Calculations on a (001) slab of PdAl (film thickness ~7 Å) with GGA-PBE yield a calculated VBM–CBM gap of 0.00 eV.

With DFT-LDA, we obtain for the (11-20) surface of CdZn2Se3 (P3m1) (6.1 Å film) a VBM depth below vacuum of 5.82 eV.

Calculations on Zr4Co4Bi3Sb (P-43m) with GGA-PBEsol yield a directionally averaged hole effective mass (harmonic mean) of 1.194 mₑ, a highest Γ-point phonon frequency of the simulation cell of 251.5 cm^-1 and an E_mix (ref. ZrCoBi and ZrCoSb, both F-43m) of 2.137 meV per atom.

With PBEsol+D3(BJ), we obtain for ordered Hg0.5Zn0.5Se (P3m1) a calculated VBM–CBM gap of 0.00 eV.

With SevenNet-0 (machine-learned potential), we obtain for Mn_Ta in ordered Ta0.5Nb0.5Cr2 (F-43m) (1/4 substitution) a substitutional energy of 0.99 eV.

With GGA-PBE, we obtain for F_O in CdO (Fm-3m) (1/16 substitution) a density of states within about 0.4 eV of the Fermi energy of 0.037 states/eV per atom.

With GGA-PBE, we obtain for the (11-20) surface of Na3YCl6 (R-3) (10.5 Å film) (remark: doubtful: it includes the strain energy of another functional's geometry) a γ_surf of 0.28 J m-2.

With rSCAN, we obtain for the Cd3ZnSe2Te2(010) surface (Cm) (thickness t = 8.9 Å) a VBM depth below vacuum of 5.81 eV.

With GGA-PBE, we obtain for LaSi2NbO8 (I-4m2) a Hill-averaged shear modulus G_H of 61.75 GPa, a Hill Young's modulus E_H of 165.1 GPa, a C11 of 298.5 GPa, a C12 of 46.58 GPa and a C13 of 114.8 GPa.

Calculations on AlIn3 (Pm-3m) with GGA-PBE (remark: doubtful: the cell and its end members may not have kept one structure) yield an enthalpy of mixing ΔH_mix with respect to pure Fm-3m aluminum and Fm-3m indium of 124.7 meV per atom.

Calculations on ZrGeO4 (Cmmm) with r2SCAN meta-GGA yield a calculated VBM–CBM gap of 1.99 eV.

Calculations on a sheet of rhombohedral Sb2Se3 (R-3m) (1 layer) with PBE+D3(BJ) yield a ΔE_f of -0.20 eV per atom.

Calculations on neutral Cu_i in GeBi2Te4 (R-3m) (28 atoms per supercell) with BLYP yield a calculated maximum bandgap in the neighbourhood of the Fermi energy of 0.353 eV and a calculated ε(lowest unoccupied) − ε(highest occupied) of 0.000 eV. Measurements on undoped GeBi2Te4 (trigonal, R-3m) find a band gap of 0.19 eV.

Calculations on a nanosheet of Hf2ZrSnSe8 with GGA-PBE yield a ΔE_f of -1.06 eV per atom.

Calculations on neutral v_Cl in a sheet of TiAsCl (36 atoms per supercell) with DFT-LDA (remark: doubtful) yield a workfunction of 4.48 eV.

With r²SCAN+rVV10, we obtain for the CaBi2(001) surface (Cmcm) (thickness t = 9.1 Å) (remark: doubtful: it includes the strain energy of another functional's geometry) a γ_surf of 0.62 J m-2.

With GGA-PBEsol, we obtain for the V3RuCo2Si3(100) surface (Imm2) (thickness t = 7.7 Å) a density of states within about 0.2 eV of the Fermi energy of 0.858 states/eV per atom.

Calculations on a sheet of BiInSb2Te6 (Cm) (2 layers) with DFT-LDA (remark: doubtful) yield a VBM depth below vacuum of 5.28 eV.

Calculations on the Bi2Sb2Te5Se(010) surface (Cm) (thickness t = 6.4 Å) with DFT-LDA yield a VBM depth below vacuum of 4.95 eV.

Calculations on a nanosheet of Bi2Sb2Se3Te3 (Cm) (2-layer-thick film) with PBE+D3 yield an effective mass of electrons of 0.11 mₑ.

Calculations on the wurtzite CdTe(11-20) surface (P63mc) (thickness t = 9.2 Å) with PBE+D3(BJ) (remark: doubtful: it includes the strain energy of another functional's geometry) yield a γ_surf of 0.34 J m-2.

With r2SCAN meta-GGA, we obtain for neutral v_O (site 1 of 3) in ordered Hf0.25Ti0.75O2 (C222) (36-atom supercell, elemental reference states) a ΔE_f of 5.99 eV.

Calculations on Zn_Ga in GaN (1/18 substitution) with GGA-PBEsol yield a substitutional energy of 2.45 eV.

With rev-vdW-DF2, we obtain for the Ag(0001) surface (R-3m) (thickness t = 4.9 Å) (remark: doubtful: the k-mesh, or the interpolation on it, may be too coarse) a workfunction of 4.69 eV. Measurements on Ag (Fm-3m) find a work function of 4.26 eV (flagged relatively uncertain, photoemission).

Calculations on AlCu (Pmmn) with GGA-PBE yield a calculated VBM–CBM gap of 0.00 eV. When AlCu (body-centered orthorhombic) is measured, the band gap is 0 eV (metallic, no gap).

Calculations on the Hf3CN2(110) surface (I4/mmm) (thickness t = 6.9 Å) with rev-vdW-DF2 yield a workfunction of 2.98 eV.

Calculations on a neutral Cu-on-Si antisite in ThCu2Si2 (I4/mmm) (25-atom cell, from the pure elements) with MACE-MPA-0 (machine-learned potential) yield a ΔE_f of 0.92 eV.

Calculations on O_B in Co2B (I4/mcm) (1/8 substitution) with GGA-PBEsol (remark: doubtful) yield a total spin magnetic moment of the cell of 16.19 Bohr magnetons.

With rev-vdW-DF2, we obtain for a nanosheet of GeSb2Te4 (R3m) (number of layers: 1) (remark: doubtful) a conduction band minimum below the vacuum level of 4.38 eV.

Calculations on a nanosheet of GeS with HSE03 yield a VBM depth below vacuum of 5.42 eV.

With r2SCAN meta-GGA, we obtain for a neutral Ge vacancy (site 3 of 3) in SnGe5Se6 (Pm) (24-atom cell, from the pure elements) a ΔE_f of 0.31 eV.

With r2SCAN meta-GGA, we obtain for Al substituting for Cd in CdHgZnTe3 (P3m1) (1 in 4) a unit-cell parameter a of 4.523 angstrom, a cell parameter along the c axis of 11.16 angstrom, an average distance from the dopant site to its 4 nearest neighbors of 2.663 angstrom and a volumetric strain based on volume per atom of -0.282 %.